Task: estimate the r²SCAN result for Rb₂CeTeO₆ in No. 225.
Answer: Vzz(Rb) 0.00 ×10²¹ V/m², Vzz(Ce) 0.00 ×10²¹ V/m², Vzz(Te) 0.00 ×10²¹ V/m², Vzz(O) 11.7 ×10²¹ V/m², oxygen electric field gradient (EFG) asymmetry parameter 0.00 and magnitude of the O quadrupole coupling constant 7.22 MHz

Q: What does r²SCAN give for LaCu₁₁Ga in No. 12?
A: The ħω_p (intraband, unscreened) is 4.36 eV, the minimum unscreened ħω_p over polarizations is 3.59 eV, the first (lowest) plasmon energy is 12.41 eV, the LSPR quality factor −ε′/ε″ (λ = 633 nm) is 0.81, the αs (opaque sample) is 30 % and the T_lum (film thickness 10 nm) is 30 %.

Q: What does r²SCAN + spin-orbit coupling give for germanium(IV) sulfate in No. 146?
A: The energy separation of the spin-split valence bands is 4 meV and the SOC-induced conduction-band spin splitting is 0.00 meV.

Task: estimate the r²SCAN result for La₃CuAg₂ in No. 65.
Answer: La 5d PDOS at EF (states/eV/La atom) 0.96, La 4f PDOS at EF (states/eV/La atom) 0.11, Cu 3d PDOS at EF (states/eV/Cu atom) 0.10 and Ag 4d PDOS at EF (states/eV/Ag atom) 0.066

Task: estimate the r²SCAN+U result for Li₂MgMnBr₆ in No. 146.
Answer: magnitude of the Mn quadrupole coupling constant 0.082 MHz and highest NQR transition frequency for Mn 0.024 MHz

Task: estimate the r²SCAN + spin-orbit coupling result for BiAuO₃ in No. 57.
Answer: r2SCAN Eg w/ SOC 0.94 eV

Q: What does r²SCAN give for Cr₃GaCN in No. 164?
A: The shortest Cr–C bond length is 1.98 angstrom, the shortest Cr–N bond length is 2.03 angstrom and the shortest Cr–Ga bond length is 2.66 angstrom.

Task: estimate the r²SCAN+rVV10 result for Sb2C4O5F12 in C2/c.
Answer: average QTAIM charge of Sb 3.28 e, average QTAIM charge of C 1.91 e, average QTAIM charge of O -1.22 e and average QTAIM charge of F -0.67 e

Task: estimate the r²SCAN+rVV10 result for LiInThTe₃ in No. 63.
Answer: magnitude of the In quadrupole coupling constant 59.7 MHz, highest NQR transition frequency for In 9.80 MHz, Vzz(Th) -7.69 ×10²¹ V/m², thorium electric field gradient (EFG) asymmetry parameter 0.96, magnitude of the Th quadrupole coupling constant 578 MHz and highest NQR transition frequency for Th 154 MHz

Task: estimate the r²SCAN result for Pb₃Ga₃Ge₂SbO₁₄ in No. 150.
Answer: n(Ga 4p) per atom summed over filled states 0.8, normalized first moment of the occupied Ga 4p projected density of states about the VBM -3.96 eV, n(Ge 4s) per atom summed over filled states 0.6, normalized first moment of the occupied Ge 4s projected density of states about the VBM -7.17 eV, n(Ge 4p) per atom summed over filled states 1.0 and normalized first moment of the occupied Ge 4p projected density of states about the VBM -4.23 eV

Task: estimate the r²SCAN result for Hf₃Ta₃N in No. 227.
Answer: C11 278 GPa, C12 121 GPa and C44 55.4 GPa

Task: estimate the r²SCAN+rVV10 result for KAgPo in No. 129.
Answer: energy above hull (E_hull) 7 meV/atom, E_coh per atom 2.76 eV per atom, calculated density 6.20 g/cm3 and ΔHf (incl. SOC) -0.521 eV per atom

Q: What does r²SCAN+rVV10 give for VW₂Se₄S₂ in No. 156?
A: The mean V Bader volume is 9.2 Å3, the mean W Bader volume is 14.0 Å3, the mean Se Bader volume is 24.0 Å3 and the mean S Bader volume is 24.5 Å3.

Q: What does r²SCAN give for NiAs-type nickel polonide?
A: The Vzz(Ni) is -2.69 ×10²¹ V/m², the nickel electric field gradient (EFG) asymmetry parameter is 0.00, the magnitude of the Ni quadrupole coupling constant is 10.5 MHz, the highest NQR transition frequency for Ni is 5.26 MHz, the Vzz(Po) is 4.83 ×10²¹ V/m² and the polonium electric field gradient (EFG) asymmetry parameter is 0.00.

Task: estimate the r²SCAN+rVV10 result for Ba₃SiO in No. 74.
Answer: n(Ba 5p) per atom summed over filled states 5.9, normalized first moment of the occupied Ba 5p projected density of states about the VBM -13.93 eV, n(Si 3p) per atom summed over filled states 4.2, normalized first moment of the occupied Si 3p projected density of states about the VBM -0.98 eV, n(O 2p) per atom summed over filled states 5.3 and normalized first moment of the occupied O 2p projected density of states about the VBM -3.72 eV

Task: estimate the r²SCAN result for SrPdSn in Pnma.
Answer: hyperbolic window width 0.00 eV and average interband contribution to Im(ε) in the 800–2500 nm range 33

Q: What does r²SCAN give for CaRhCu in Imma?
A: The interband contribution to ε2 at 3 eV is 9.8 and the interband contribution to ε2 at 5 eV is 5.1.

Q: What does r²SCAN+rVV10 give for strontium hexafluoroaurate in No. 115?
A: The effective hole mass parallel to the ab plane is 4.3 m0 and the hole effective mass along c is 3.8 m0.

Q: What does r²SCAN give for YbZn₂ in No. 74?
A: The ħω_p (intraband, unscreened) is 4.02 eV, the minimum unscreened ħω_p over polarizations is 3.50 eV, the first (lowest) plasmon energy is 13.00 eV, the LSPR quality factor −ε′/ε″ (λ = 633 nm) is 0.62, the αs (opaque sample) is 30 % and the T_lum (film thickness 10 nm) is 26 %.

Task: estimate the r²SCAN+rVV10 result for KAg3ZrS4 in P-43m.
Answer: mean K Bader volume 23.1 Å3, mean Ag Bader volume 25.0 Å3, mean Zr Bader volume 13.7 Å3 and mean S Bader volume 32.0 Å3

Q: What does r²SCAN+U give for NiFeO₃ in No. 146?
A: The effective mass of conduction electrons within the a–b plane is 3.6 m0 and the effective electron mass in the c direction is 3.3 m0.

Task: estimate the r²SCAN result for ScBC in No. 194 (remark: metallic, and in good metals electrons carry most of the heat).
Answer: κe (Wiedemann–Franz, 300 K) 110 W/m-K, Pugh's ductility index (B/G) 1.03, longitudinal wave velocity 11.2 km/s, shear-wave speed cs 7.32 km/s, average speed of sound 8.03 km/s, Debye temperature 1152 K and minimum lattice contribution to the thermal conductivity 3.3 W/m-K

Q: What does r²SCAN give for Ca4IrPd in C2/c?
A: The hyperbolic window width is 0.00 eV and the average interband contribution to Im(ε) in the 800–2500 nm range is 32.

Q: What does r²SCAN give for Sr₂AsN₂ in No. 12?
A: The magnetic moment is 0.00 μB per atom.